Computed values

With ωB97M-V (Psi4, def2-TZVPD, basis: jun-cc-pV(Q+d)Z), we obtain for H3Si–SiH3 bond insertion by SiHCl an insertion activation energy ΔE‡ of 18.99 kJ/mol, a ΔE_rxn of -176.04 kJ/mol and an attacker singlet/triplet gap of 159.71 kJ/mol.

Calculations on a Σ5(210) grain boundary in Rh with B in hole 1 and S for its roomy atom with PET-MAD (a learned potential) yield an E_seg per defect of -0.922 eV and an excess volume of 1.54 Å.

Calculations on the Cu Σ9(221) GB with interstitial S at site 3 with r²SCAN (CP2K, on a learned potential's structure) yield a specific resistance of 0.7686 fΩ m².

Calculations on the jump of phosphorus along O–Si(IV)–O around site 1 in model D of amorphous SiO2 (∠Si–O–Si = 112° and 124°) with HSE06 (CP2K, on a learned potential's structure) yield a formation energy referenced to the atom in crystalline Si of 3.42 eV and a migration barrier of 2.46 eV.